{"formula": "Fe5O6", "sg": "Cmc21, No. 36", "xc": "r²SCAN+U", "calculated Kane energy EP of the lowest direct interband transition [eV]": 0.06, "calculated optical absorption edge minus bandgap [eV]": 1.32, "Δn(589 nm)": 0.101, "refractive index at a wavelength of 589 nm": 2.83}
{"formula": "ZnPtW2S8", "sg": "P42/mcm", "xc": "r2SCAN", "calculated Kane energy EP of the lowest direct interband transition [eV]": 0.00}
{"formula": "Mg2AsI6Br", "sg": "P-3", "xc": "r2SCAN", "calculated Kane energy EP of the lowest direct interband transition [eV]": 0.00}
{"formula": "NbOF", "sg": "P63mc, No. 186", "xc": "r²SCAN+rVV10", "calculated Kane energy EP of the lowest direct interband transition [eV]": 1.86}
{"formula": "DySF", "sg": "P4/nmm, No. 129", "xc": "r²SCAN+rVV10", "remark": "4f levels left out", "calculated Kane energy EP of the lowest direct interband transition [eV]": 0.00}
{"formula": "Nb2V4O9", "sg": "P-3c1", "case": "gap: HSE06, wavelength: 633, thickness: 200", "xc": "r²SCAN+U", "calculated Kane energy EP of the lowest direct interband transition [eV]": 0.22}
{"formula": "CsGa2SbTe2", "sg": "P-4m2", "xc": "r²SCAN+rVV10", "calculated Kane energy EP of the lowest direct interband transition [eV]": 1.58}